amorphous indium antimony oxide (In:Sb = 5:1 in atomic ratio) with interstitial hydrogen, total charge +1, hydroxyl O with neighbours In (2.09 Å) and Sb (2.13 Å), 1.79 Å between H and the next O | r2SCAN (remark: a learned potential made the glass; this method's wavenumbers just missed their lab check) | harmonic ν(O-H): 3218 cm⁻¹ | r(O–H): 0.991 Å | net Bader charge of H: 0.63 e
interstitial H in amorphous Sn-Zn oxide (Sn:Zn = 1:1), charge -1, as a hydroxyl whose O is bonded to Sn at 2.06 Å, Zn at 2.11 Å, Sn at 2.51 Å, with the next O 2.48 Å from H | r2SCAN (remark: a learned potential made the glass; this method's wavenumbers just missed their lab check) | harmonic ν(O-H): 3497 cm⁻¹ | r(O–H): 0.973 Å | net Bader charge of H: 0.54 e